DFT results

Compound; System; Functional; Remark; Result
bare W(110) slab; "reaction Hf(NMe2)4 → C8H23HfN4* + H* (by C-H scission; Hf(NMe2)4 = tetrakis(dimethylamido)hafnium) at a full inhibitor layer of ethanol (bound by EtOH → C2H5O* + ½ H2; 6.7 per nm²), less one molecule per cell,, 1.48 nm² cell, gas at 10 Pa"; transition-state theory on optB88-vdW//r2SCAN+rVV10; "not checked against measurements; the reference layer relaxed to a lower form; with estimated vibrations"; "log10 of the reverse rate constant in s⁻¹ at 250 °C 12.4; log10 of the reactive sticking probability at 250 °C -15.7"
bare Mo(110); "reaction MoCl5 → MoCl4* + Cl* at a full inhibitor layer of CF3COOH (bound by CF3COOH → C2OF3* + O* + ½ H2; 3.9 per nm²), 1.54 nm² cell, gas at 10 Pa"; transition-state theory on rev-vdW-DF2//r2SCAN+rVV10; "not checked against measurements; a product has no bond to the surface, and might desorb; from a constrained structure, not a true saddle; the inhibitors move aside, over an unknown barrier; with estimated vibrations"; log10 of the reverse rate constant in s⁻¹ at 400 °C 5.3
bare Ru(0001); "reaction Hf(NO3)4 → HfN4O12* (with its ring open) at a full inhibitor layer of acetylacetone (enol) (bound by Hacac → C5H7O2* + ½ H2; 2.5 per nm²), 1.57 nm² cell, gas at 10 Pa"; transition-state theory on rev-vdW-DF2//r2SCAN+rVV10; "not checked against measurements; from a constrained structure, not a true saddle; the inhibitors move aside, over an unknown barrier; the rate leaves out the wait in a deeper state, so may be far too fast; the top may be a constrained point on the way into the layer; with estimated vibrations"; "log10 of the reverse rate constant in s⁻¹ at 250 °C -19.3; log10 of the reactive sticking probability at 250 °C -6.5"
Cu2O(100) with bridging OH at an areal density of 5.6/nm², standing in for copper's native oxide; reaction O-H* + RuO4 → O-RuO3(OH)*, 1.43 nm² cell, gas at 10 Pa; transition-state theory on rev-vdW-DF2//r2SCAN+rVV10; "this method missed its lab check on sticking probabilities; a lower path may exist; a structure isn't fully relaxed; its electronic state is in doubt; the path was followed in a higher electronic state"; log10 of the reverse rate constant in s⁻¹ at 250 °C 8.3